Calculated properties

Task: estimate the DFT (r2SCAN) result for Li2B2S5 (Cmcm) (at 300 K).
Answer: single-grain lattice thermal conductivity κl (a axis, 100 nm grain) 1.9 W m-1 K-1, grain-interior phonon thermal conductivity parallel to b at 100 nm grain size 1.4 W m-1 K-1 and lattice thermal conductivity along the c axis within a single 100 nm grain 2.1 W m-1 K-1

Q: What does r2SCAN+U give for manganese gallium niobium oxide (MnGaNbO6) (P42nm) (at T = 300 K)?
A: The single-grain lattice thermal conductivity κl (a axis, 100 nm grain) is 6.1 W m-1 K-1, the grain-interior phonon thermal conductivity parallel to b at 100 nm grain size is 6.1 W m-1 K-1 and the lattice thermal conductivity along the c axis within a single 100 nm grain is 5.8 W m-1 K-1.